Relaxed structures from a DFT study of Ti on C's site at the 30° Shockley partial in C (Fd-3m)

They can include metastable forms and reference structures, such as a clean host or a free molecule. Learned potentials proposed many of the starting structures, and made any amorphous part.

The defect in the dipole's cell (C575Ti, charge +2), relaxed in r2SCAN:
576
Lattice="13.4648 -12.3769 0.6472 12.7765 12.3769 -0.4994 0 0 10.0687" pbc="T T T"
C 7.858 4.349 -0.155
C 7.858 5.909 -0.169
C 10.812 3.851 -0.055
C 16.615 4.389 -0.079
C 12.255 5.91 -0.053
C 16.608 5.918 -0.09
C 9.329 6.425 -0.106
C 13.709 6.423 -0.05
C 18.053 6.435 -0.135
C 9.344 7.977 -0.087
C 9.401 1.782 -0.022
C 13.771 1.802 0.014
C 10.847 2.31 -0.015
C 15.203 2.326 -0.01
C 15.176 3.865 -0.045
C 12.265 4.369 -0.044
C 13.718 7.963 -0.036
C 10.818 8.485 -0.041
C 15.168 8.473 -0.046
C 10.86 10.029 0.008
C 15.192 10.011 -0.01
C 12.331 10.546 0.03
C 8.115 -0.292 0.134
C 12.395 -0.261 0.088
C 9.508 0.237 0.078
C 13.826 0.258 0.07
C 8.141 -1.852 0.205
C 16.825 -1.803 0.193
C 18.371 -4.39 0.325
C 6.735 -3.939 0.308
C 6.734 -2.453 0.301
C 5.279 -4.426 0.37
C 19.862 -3.89 0.411
C 19.84 -2.356 0.416
C 3.85 -1.859 0.466
C 21.401 -1.801 0.616
C 3.884 -0.282 0.558
C 2.503 0.251 0.621
C 2.628 1.814 0.741
C 25.879 -0.263 0.758
C 24.46 0.27 0.793
C 4.129 2.314 0.805
C 21.532 -0.227 0.88
C 4.159 3.859 0.867
C 21.668 2.392 0.982
C 21.681 3.916 0.998
C 5.643 4.351 0.984
C 20.228 1.91 1.112
C 8.607 3.839 1.143
C 18.784 4.412 1.101
C 18.781 5.934 1.098
C 7.124 6.427 1.059
C 6.025 -0.436 1.2
C 7.182 1.743 1.157
C 8.638 2.293 1.19
C 17.356 2.358 1.21
C 13 3.856 1.225
C 17.343 3.889 1.169
C 10.07 4.363 1.182
C 14.445 4.374 1.214
C 10.063 5.91 1.171
C 14.435 5.911 1.204
C 11.526 6.424 1.2
C 15.882 6.427 1.182
C 11.539 7.968 1.218
C 15.887 7.958 1.192
C 13.001 8.48 1.233
C 14.559 -0.257 1.347
C 11.656 0.252 1.337
C 15.972 0.268 1.329
C 11.591 1.795 1.269
C 15.934 1.815 1.255
C 13.032 2.315 1.261
C 13.036 10.023 1.275
C 14.492 10.538 1.277
C 11.75 -10.539 1.377
C 13.207 -10.026 1.381
C 13.239 -8.484 1.427
C 14.701 -7.976 1.446
C 13.231 -3.861 1.445
C 13.194 -2.32 1.414
C 10.287 -1.814 1.419
C 14.633 -1.803 1.411
C 10.226 -0.271 1.362
C 18.862 -0.229 1.366
C 7.346 0.202 1.352
C 10.351 -7.956 1.463
C 10.352 -6.424 1.476
C 14.71 -6.433 1.468
C 11.8 -5.912 1.459
C 16.173 -5.926 1.503
C 11.786 -4.375 1.452
C 16.161 -4.38 1.496
C 8.886 -3.88 1.493
C 17.624 -3.866 1.542
C 8.86 -2.343 1.463
C 17.582 -2.318 1.5
C 6.008 -1.908 1.548
C 20.205 0.442 1.512
C 19.117 -6.464 1.63
C 7.455 -5.933 1.553
C 7.449 -4.414 1.551
C 19.045 -1.792 1.552
C 20.6 -4.394 1.708
C 4.556 -3.914 1.653
C 4.571 -2.391 1.669
C 22.082 -3.883 1.808
C 4.737 0.213 1.793
C 22.12 -2.335 1.874
C 23.618 -1.823 1.922
C 1.784 -0.271 1.86
C 0.366 0.26 1.895
C 23.742 -0.256 2.033
C 22.364 0.285 2.108
C 4.864 1.763 2.06
C 22.392 1.862 2.186
C 6.385 2.244 2.307
C 6.384 3.818 2.291
C 19.5 3.944 2.344
C 20.958 4.43 2.282
C 19.496 2.459 2.356
C 7.859 4.348 2.363
C 16.616 4.392 2.438
C 7.858 5.909 2.35
C 16.608 5.921 2.427
C 9.329 6.425 2.413
C 18.055 6.437 2.382
C 9.343 7.978 2.433
C 9.393 1.781 2.499
C 13.771 1.803 2.533
C 18.086 1.859 2.46
C 10.843 2.308 2.504
C 15.203 2.326 2.508
C 10.81 3.85 2.463
C 15.177 3.866 2.473
C 12.264 4.368 2.474
C 12.255 5.91 2.464
C 13.709 6.424 2.467
C 13.72 7.965 2.481
C 10.817 8.485 2.478
C 15.174 8.476 2.47
C 10.857 10.029 2.528
C 15.205 10.016 2.505
C 13.913 -10.55 2.627
C 12.399 -0.26 2.608
C 16.714 -0.246 2.603
C 9.468 0.24 2.609
C 13.825 0.259 2.591
C 18.1 0.295 2.56
C 12.327 10.546 2.55
C 11.051 -10.01 2.663
C 15.386 -10.036 2.653
C 11.071 -8.471 2.701
C 15.423 -8.494 2.706
C 12.522 -7.964 2.695
C 12.527 -6.425 2.713
C 9.628 -5.914 2.747
C 13.981 -5.915 2.72
C 9.616 -4.384 2.74
C 13.967 -4.374 2.715
C 11.056 -3.863 2.71
C 15.421 -3.861 2.731
C 11.024 -2.324 2.68
C 15.381 -2.319 2.695
C 8.119 -1.834 2.727
C 12.457 -1.805 2.66
C 16.826 -1.794 2.707
C 8.024 -0.301 2.662
C 16.898 -7.992 2.758
C 8.183 -6.432 2.787
C 16.909 -6.441 2.78
C 18.378 -4.371 2.838
C 6.716 -3.896 2.829
C 6.701 -2.352 2.822
C 18.381 -5.933 2.85
C 5.276 -4.416 2.887
C 19.857 -3.848 2.91
C 19.861 -2.278 2.899
C 3.885 -1.858 2.98
C 21.399 -1.784 3.115
C 3.989 -0.301 3.063
C 2.551 0.246 3.121
C 20.269 0.434 3.194
C 25.872 -0.263 3.284
C 21.588 -0.223 3.317
C 24.456 0.27 3.319
C 2.64 1.81 3.252
C 4.134 2.308 3.317
C 4.163 3.858 3.381
C 20.256 1.914 3.527
C 21.68 2.404 3.478
C 21.688 3.924 3.509
C 5.644 4.353 3.498
C 18.783 4.425 3.626
C 18.78 5.941 3.622
C 7.121 6.439 3.571
C 7.16 1.736 3.684
C 8.631 2.287 3.71
C 17.365 2.353 3.72
C 8.603 3.836 3.661
C 13 3.857 3.743
C 17.346 3.889 3.687
C 10.068 4.361 3.7
C 14.445 4.375 3.73
C 10.062 5.91 3.689
C 14.435 5.912 3.721
C 11.526 6.423 3.718
C 15.881 6.428 3.699
C 11.539 7.967 3.735
C 15.886 7.957 3.71
C 13.002 8.48 3.75
C 18.967 -0.206 3.776
C 11.66 0.253 3.848
C 15.991 0.27 3.841
C 11.593 1.796 3.786
C 15.941 1.816 3.772
C 13.033 2.316 3.777
C 13.038 10.022 3.79
C 14.496 10.538 3.79
C 11.75 -10.538 3.897
C 13.208 -10.025 3.901
C 13.239 -8.482 3.944
C 13.197 -2.318 3.932
C 10.289 -1.814 3.932
C 14.638 -1.8 3.928
C 10.233 -0.27 3.872
C 14.568 -0.255 3.866
C 7.27 0.201 3.937
C 10.354 -7.951 3.978
C 14.702 -7.973 3.964
C 10.355 -6.421 3.993
C 14.712 -6.429 3.985
C 11.801 -5.909 3.976
C 16.177 -5.92 4.019
C 11.788 -4.373 3.97
C 16.167 -4.371 4.012
C 8.887 -3.879 4.005
C 13.233 -3.858 3.963
C 8.862 -2.343 3.975
C 17.604 -2.298 4.009
C 19.076 -1.746 4.036
C 19.118 -6.457 4.144
C 7.456 -5.93 4.062
C 7.45 -4.412 4.058
C 17.634 -3.85 4.054
C 20.595 -4.369 4.217
C 4.552 -3.916 4.175
C 4.561 -2.398 4.205
C 5.983 -1.904 4.158
C 22.077 -3.871 4.324
C 22.11 -2.319 4.382
C 23.606 -1.816 4.441
C 1.796 -0.272 4.366
C 4.658 0.219 4.376
C 0.379 0.26 4.4
C 5.97 -0.433 4.524
C 23.705 -0.249 4.56
C 22.274 0.301 4.61
C 4.843 1.773 4.588
C 22.365 1.863 4.697
C 6.378 2.256 4.826
C 19.533 2.377 4.846
C 6.381 3.823 4.809
C 19.519 3.914 4.849
C 20.963 4.428 4.795
C 7.857 4.351 4.879
C 7.857 5.913 4.863
C 16.608 5.922 4.943
C 9.328 6.428 4.928
C 18.053 6.44 4.899
C 9.342 7.98 4.945
C 18.201 0.309 5.026
C 9.401 1.782 5.013
C 13.774 1.803 5.05
C 18.115 1.846 4.961
C 10.847 2.31 5.02
C 15.206 2.328 5.021
C 10.812 3.852 4.98
C 15.178 3.867 4.989
C 12.265 4.369 4.991
C 16.615 4.394 4.951
C 12.255 5.91 4.982
C 13.709 6.424 4.984
C 13.718 7.963 4.999
C 10.817 8.486 4.992
C 15.169 8.473 4.989
C 10.858 10.029 5.04
C 15.192 10.012 5.025
C 13.92 -10.549 5.139
C 12.399 -0.261 5.127
C 16.768 -0.24 5.099
C 9.508 0.238 5.113
C 13.834 0.261 5.106
C 12.332 10.546 5.064
C 11.043 -10.013 5.179
C 15.39 -10.037 5.168
C 11.069 -8.471 5.218
C 15.425 -8.493 5.221
C 12.522 -7.964 5.212
C 12.528 -6.423 5.23
C 13.983 -5.913 5.237
C 13.971 -4.371 5.231
C 11.056 -3.861 5.228
C 15.427 -3.856 5.247
C 11.023 -2.322 5.198
C 15.392 -2.312 5.209
C 8.141 -1.852 5.24
C 12.46 -1.803 5.178
C 16.843 -1.785 5.217
C 8.115 -0.292 5.169
C 16.9 -7.992 5.273
C 8.182 -6.427 5.303
C 16.911 -6.439 5.295
C 9.628 -5.912 5.264
C 9.615 -4.381 5.257
C 6.735 -3.938 5.342
C 6.734 -2.452 5.335
C 18.382 -5.929 5.365
C 5.279 -4.423 5.404
C 18.38 -4.363 5.353
C 19.854 -3.832 5.424
C 19.856 -2.25 5.413
C 3.85 -1.858 5.5
C 21.38 -1.769 5.633
C 3.885 -0.281 5.593
C 2.504 0.251 5.656
C 25.886 -0.263 5.79
C 24.473 0.27 5.819
C 2.629 1.815 5.775
C 4.129 2.315 5.839
C 21.535 -0.209 5.855
C 4.16 3.861 5.9
C 21.677 2.409 6
C 21.688 3.927 6.027
C 5.643 4.354 6.016
C 20.235 1.943 6.089
C 18.786 4.428 6.13
C 18.781 5.942 6.132
C 7.121 6.437 6.085
C 6.025 -0.436 6.235
C 7.182 1.743 6.191
C 8.638 2.293 6.224
C 17.367 2.369 6.213
C 8.607 3.84 6.176
C 17.349 3.895 6.196
C 10.069 4.364 6.216
C 14.446 4.375 6.248
C 10.062 5.912 6.205
C 14.436 5.912 6.238
C 11.525 6.425 6.235
C 15.883 6.427 6.216
C 15.888 7.958 6.226
C 18.906 -0.186 6.332
C 16.022 0.284 6.338
C 11.592 1.796 6.304
C 15.951 1.82 6.284
C 13.034 2.315 6.295
C 13.001 3.856 6.26
C 11.538 7.969 6.252
C 13.001 8.481 6.268
C 13.036 10.023 6.309
C 14.493 10.538 6.311
C 11.758 -10.537 6.406
C 13.212 -10.025 6.414
C 13.203 -2.315 6.449
C 14.65 -1.797 6.444
C 10.227 -0.271 6.397
C 14.589 -0.255 6.383
C 7.346 0.202 6.386
C 11.658 0.253 6.372
C 20.248 0.468 6.399
C 13.242 -8.481 6.46
C 14.704 -7.974 6.48
C 10.355 -7.949 6.495
C 10.356 -6.419 6.509
C 14.713 -6.429 6.501
C 11.803 -5.908 6.492
C 16.177 -5.92 6.535
C 11.789 -4.371 6.486
C 16.169 -4.37 6.528
C 8.887 -3.878 6.528
C 13.236 -3.856 6.479
C 8.861 -2.342 6.498
C 17.604 -2.295 6.528
C 10.288 -1.814 6.454
C 7.456 -5.928 6.587
C 7.45 -4.411 6.586
C 17.633 -3.85 6.571
C 6.008 -1.908 6.583
C 19.053 -1.736 6.562
C 19.117 -6.458 6.66
C 20.596 -4.373 6.727
C 4.556 -3.913 6.688
C 4.571 -2.391 6.704
C 22.078 -3.873 6.836
C 4.736 0.213 6.827
C 22.111 -2.325 6.888
C 1.784 -0.271 6.896
C 0.367 0.26 6.929
C 23.617 -1.821 6.952
C 23.759 -0.256 7.057
C 22.394 0.29 7.083
C 4.864 1.764 7.094
C 22.407 1.873 7.202
C 6.385 2.245 7.34
C 6.384 3.819 7.324
C 20.963 4.437 7.312
C 19.505 2.48 7.353
C 19.504 3.956 7.371
C 7.858 4.35 7.395
C 7.857 5.912 7.38
C 9.327 6.427 7.445
C 18.056 6.437 7.418
C 18.119 0.393 7.466
C 9.393 1.781 7.533
C 18.099 1.878 7.482
C 10.844 2.308 7.538
C 15.21 2.326 7.54
C 10.81 3.851 7.497
C 15.18 3.865 7.506
C 12.265 4.368 7.508
C 16.619 4.389 7.471
C 12.255 5.91 7.498
C 16.61 5.92 7.462
C 13.71 6.424 7.501
C 9.341 7.981 7.463
C 13.72 7.965 7.515
C 10.816 8.486 7.511
C 15.174 8.476 7.505
C 15.205 10.016 7.54
C 12.405 -0.26 7.639
C 9.468 0.24 7.643
C 13.839 0.26 7.621
C 13.777 1.802 7.565
C 10.856 10.03 7.559
C 12.327 10.546 7.584
C 13.914 -10.549 7.66
C 11.059 -10.005 7.69
C 15.386 -10.036 7.688
C 11.075 -8.467 7.733
C 15.423 -8.494 7.74
C 12.524 -7.961 7.729
C 12.529 -6.422 7.747
C 13.971 -4.37 7.748
C 11.058 -3.862 7.744
C 11.026 -2.323 7.714
C 15.396 -2.31 7.73
C 12.462 -1.803 7.693
C 16.856 -1.788 7.746
C 8.024 -0.3 7.696
C 16.789 -0.237 7.673
C 16.898 -7.993 7.791
C 8.185 -6.428 7.821
C 16.908 -6.442 7.813
C 9.63 -5.912 7.781
C 13.983 -5.913 7.754
C 9.618 -4.382 7.774
C 15.427 -3.858 7.764
C 8.119 -1.834 7.761
C 18.381 -5.934 7.881
C 5.276 -4.416 7.923
C 18.376 -4.373 7.869
C 6.716 -3.896 7.864
C 19.859 -3.855 7.936
C 6.701 -2.352 7.856
C 19.841 -2.272 7.936
C 20.37 0.517 7.911
C 3.885 -1.858 8.015
C 21.407 -1.786 8.146
C 3.989 -0.301 8.098
C 2.55 0.246 8.156
C 25.872 -0.262 8.32
C 21.626 -0.213 8.288
C 2.639 1.81 8.287
C 24.455 0.272 8.35
C 4.134 2.307 8.352
C 4.162 3.856 8.415
C 20.27 1.912 8.501
C 21.693 2.412 8.5
C 21.69 3.927 8.541
C 5.644 4.351 8.532
C 7.122 6.432 8.603
C 7.16 1.736 8.718
C 8.631 2.287 8.743
C 8.603 3.837 8.695
C 17.347 3.886 8.723
C 10.068 4.361 8.733
C 18.786 4.416 8.661
C 10.061 5.91 8.722
C 18.782 5.936 8.659
C 15.882 6.425 8.734
C 15.886 7.955 8.745
C 11.593 1.796 8.818
C 15.942 1.816 8.806
C 13.034 2.315 8.811
C 17.363 2.352 8.755
C 13.001 3.856 8.776
C 14.446 4.374 8.765
C 14.435 5.911 8.755
C 11.526 6.423 8.751
C 11.539 7.967 8.769
C 13.002 8.48 8.784
C 13.037 10.022 8.824
C 14.496 10.538 8.824
C 11.749 -10.537 8.929
C 13.206 -10.025 8.935
C 10.233 -0.27 8.904
C 14.574 -0.256 8.896
C 11.661 0.252 8.879
C 15.999 0.274 8.876
C 13.238 -8.483 8.978
C 14.7 -7.976 8.998
C 10.357 -7.95 9.012
C 10.356 -6.42 9.027
C 14.709 -6.434 9.019
C 11.802 -5.909 9.01
C 11.788 -4.372 9.003
C 16.158 -4.388 9.047
C 8.887 -3.88 9.039
C 13.234 -3.858 8.996
C 8.862 -2.343 9.009
C 13.199 -2.317 8.965
C 10.289 -1.814 8.965
C 14.642 -1.8 8.961
C 7.27 0.201 8.971
C 7.456 -5.932 9.097
C 16.17 -5.93 9.053
C 7.45 -4.413 9.094
C 17.612 -3.883 9.091
C 17.58 -2.339 9.06
C 19.026 -1.957 9.138
C 19.117 -6.461 9.177
C 4.552 -3.917 9.21
C 4.561 -2.398 9.24
C 5.982 -1.904 9.193
C 20.599 -4.382 9.25
C 22.079 -3.877 9.358
C 22.121 -2.324 9.417
C 1.795 -0.272 9.402
C 4.657 0.219 9.411
C 0.375 0.259 9.436
C 23.609 -1.818 9.476
Ti 19.818 -0.31 9.52
C 5.969 -0.433 9.558
C 23.701 -0.25 9.596
C 22.271 0.317 9.644
C 4.842 1.773 9.623
C 22.358 1.868 9.735
C 6.381 3.822 9.843
C 20.961 4.415 9.831
C 6.378 2.256 9.861
C 19.523 2.33 9.899
C 19.52 3.89 9.885
C 18.085 1.834 10.015
C 13.917 -10.55 10.175
C 11.04 -10.013 10.215
C 15.388 -10.038 10.203
C 12.52 -7.966 10.247
C 11.021 -2.324 10.231
C 15.38 -2.321 10.247
C 12.457 -1.804 10.21
C 16.723 -0.254 10.16
C 18.061 0.326 10.154
C 11.066 -8.473 10.253
C 15.423 -8.496 10.256
C 16.897 -7.997 10.309
C 8.18 -6.434 10.339
C 12.526 -6.426 10.265
C 16.906 -6.447 10.331
C 9.626 -5.916 10.299
C 13.98 -5.917 10.272
C 9.614 -4.384 10.291
C 13.966 -4.376 10.266
C 11.054 -3.863 10.262
C 15.419 -3.865 10.282
C 18.378 -5.943 10.402
